Calculated properties

Task: estimate the r2SCAN with HSE06 band edges result for La replacing Hf in m-HfO2 (in the growth that favours it most, with chemical potentials relative to the elements of -8.08 eV for La and -9.21 eV for Hf) (remark: not checked against measurements).
Answer: energy of formation for net charge +1 with the electron chemical potential at the VBM 2.59 eV, energy of formation for net charge -1 with the electron chemical potential at the VBM 4.06 eV and defect formation energy E^f for a mid-gap Fermi level 1.22 eV

Q: What does PBEsol ΔSCF on r2SCAN+rVV10 geometries give for a C atom (in C8H13Pt; bonded to 3 H and Pt, and to 2 Mo of the surface) of the adsorbed product of the step Pt(MeCp)Me3 → Pt(MeCp)Me2* + Me* on bare Mo(110) surface (coverage 0.89 per nm²) (remark: its lab check passed, but had no case like this; the product may have lower forms)?
A: The C 1s core-level binding energy (CLBE, Fermi-level reference, aligned to one measured peak) is 284.01 eV.

Q: What does a collision-limit estimate on r2SCAN-D4//PBE0-D3(BJ) give for the gas-phase reaction Cu(guan)2 → Cu(guan) + guan (guan: N,N'-diisopropyl-2-dimethylamidoguanidinato) (remark: not checked against measurements)?
A: The upper-limit estimate of log10(k_∞ / s⁻¹) at T = 200 °C is -12.4, the upper-limit estimate of log10(k_∞ / s⁻¹) at T = 300 °C is -6.5 and the upper-limit estimate of log10(k_∞ / s⁻¹) at T = 400 °C is -2.4.

Task: estimate the LAK ΔSCF on r2SCAN geometries result for a Zn atom (neighbours O at 1.95, 2.03, 2.04 and 2.49 Å; H at 1.69 Å; nearest metal In at 2.89 Å; 1.69 Å from the defect) at interstitial H (charge -1; as H on metal; nearest metals Zn at 1.7 Å, Zn at 1.8 Å, In at 2.1 Å, Zn at 3.1 Å and Zn at 3.7 Å) in amorphous In-Zn-O with In:Zn = 1:2 (remark: not checked against measurements; a learned potential made the glass; usually not the lowest form at this charge; without the cell's charged background, about 0.2 eV higher per unit of positive charge).
Answer: Zn 2p XPS binding energy shift vs. the mean over Zn atoms in the defect-free film 0.09 eV

Task: estimate the HSE06 on r2SCAN+rVV10 geometries result for the (21-30) 180° domain wall in wurtzite AlP (an IDB* with a kink every 2½ cells, whose step moves those kinks) (remark: not checked against measurements; small changes of the gap are unreliable).
Answer: theoretical band gap (of a single domain, on the supercell's k-mesh) 2.66 eV, theoretical band gap (with the walls, on the supercell's k-mesh) 2.65 eV, ΔE_VBM relative to a single domain 0.01 eV and CBM shift with respect to the single domain 0.00 eV

Task: estimate the transition-state theory on r2SCAN+rVV10 result for the reaction Si-O + H2O → Si-OH + H-O of one molecule with one Si-O bond in vitreous La2Si2O7 (at one 1.61 Å bond picked for a low transition state, with the attacked Si bonded to 4 O, and the leaving O to 1 Si and 2 La at angles of 115° and 144° to the bond) (remark: not checked against measurements; a learned potential made the glass; other bonds change too; the search is unsure in glasses with a metal; the highest of 2 saddles; the attacked bond doesn't fully break; no tunnelling or back reaction).
Answer: log10(r/s⁻¹) for the per-bond rate r at 400 °C and an equilibrium gas pressure of 1 bar 4.3 and log10(r/s⁻¹) for the per-bond rate r at 900 °C and an equilibrium gas pressure of 1 bar 4.7

Task: estimate the PBEsol + Boltzmann transport with a constant mean free path result for NbS3-HP (r2SCAN structure, axes b < a < c) (remark: the same calculation in r2SCAN missed its lab check; without dispersion, so weakly bound layers or chains may lie too far apart; so anisotropic that a polycrystal's value can lie far from the mean; numerically unsure, as it hardly conducts in one direction).
Answer: apparent carrier conc. n_Hall at 295 K (from magnitude of avg. R_H) 0.235 ×10²² cm⁻³

Task: estimate the optB88-vdW//rev-vdW-DF2 result for the elementary step Ru(acac)(CO)* → Ru(CO)* + acac* over Ru(0001) (acac: acetylacetonate) (remark: the same calculation in rev-vdW-DF2 missed its lab check; DFT didn't follow the whole path).
Answer: barrier height from the adsorbed reactant to the transition state 1.04 eV

Q: What does LAK on r2SCAN geometries give for an O atom (bonded to 2 Ga and 1 Zn; 3.03 Å from the defect) at an O vacancy (charge 0; the missing O was bonded to 2 Ga and 1 Zn; nearest metals Ga at 1.3 Å, Ga at 1.7 Å, Zn at 2.3 Å, Ga at 3.1 Å and Zn at 3.1 Å) in a-InGaZnO (In:Ga:Zn = 1:3:6) (remark: such values missed their lab check; a learned potential made the glass)?
A: The ¹⁷O NMR quadrupolar coupling parameter C_Q is 5.08 MHz.

Q: What does LAK on r2SCAN geometries give for an O atom (bonded to 1 In and 2 Ga; 3.27 Å from the defect) at an O vacancy holding one H (charge -1; as H on metal; the missing O was bonded to 2 In and 1 Zn; nearest metals In at 1.8 Å, In at 1.8 Å, Zn at 2.0 Å, Ga at 3.0 Å and Ga at 3.4 Å) in a-InGaZnO4 obtained at a quenching rate of 3 K ps⁻¹ (remark: such values missed their lab check; a learned potential made the glass; metals trap two of the electrons, and in HSE06 such forms are almost never as stable as charge +1)?
A: The ¹⁷O NMR quadrupolar coupling parameter C_Q is 4.95 MHz.

Task: estimate the RPBE result for the Σ51 (117)[1-10] symmetric tilt grain boundary in fcc Cu (remark: the same calculation in r2SCAN missed its lab check).
Answer: grain boundary energy per unit area 0.654 J/m^2

Q: What does r2SCAN+rVV10 give for tetragonal (P42/nmc) ZrO2 co-doped with 12.5 at.% La and 12.5 at.% Nb (cation basis) (stress-free, one quasi-random Zr24La4Nb4O64 cell) (remark: not checked against measurements; the tetragonal cell is distorted, and is tetragonal only on average)?
A: The direction-averaged optical permittivity is 5.12.

Q: What does HSE06 (relaxed in HSE06) give for interstitial O in a non-crystalline In-Ga-Zn mixed oxide (In:Ga:Zn = 2:1:3 by moles of metal) (at a site where it rests at charge 0 as a peroxide ion, with O bonded to Zn at 2.14 Å, In at 2.27 Å, In at 2.34 Å, and O bonded to Zn at 2.06 Å, Zn at 2.07 Å, Ga at 2.23 Å) (remark: a learned potential made the glass; not checked against measurements, and a related check on crystals missed; one site in one model)?
A: The acceptor level (0/1-) below E_c is -0.33 eV and the acceptor level (0/1-) above E_v is 2.57 eV.

Task: estimate the B3LYP-D4/C-PCM result for the transition state in the aqueous cleavage of the Ge-H bond of GeH(GeH3)2-H (a cluster model of germanium) by HF2⁻ (1 further explicit water, etchant at 1 mol/L, direct path with no adduct; at this point: Ge-F forms, Ge-H breaks and H transfer).
Answer: Ge–H_LG distance (LG: leaving group) 1.894 Å, abs(ν_imag) 333 cm-1, germanium–fluorine separation along the forming bond 1.996 Å and angle between the forming bond and the leaving-group bond 176 °

Task: estimate the optB88-vdW//rev-vdW-DF2 result for CoSi(1 1 0) (space group No. 198) (outer planes as cut: Si/Si/CoSi/Co at depths of 0.0/0.4/1.0/1.6 Å) (remark: not checked against measurements).
Answer: WF 4.95 eV
In the lab, CoSi (P213) shows a work function of 4.87 eV (polycrystal).

Task: estimate the r2SCAN-D4//ωB97X-D3(BJ) result for the gas-phase ion-pair formation e⁻ + Ta(iPr)F4 → Ta(iPr)F3⁺ (rearranged) + F⁻ + e⁻ (remark: not checked against measurements).
Answer: thermochemical onset at 0 K 9.44 eV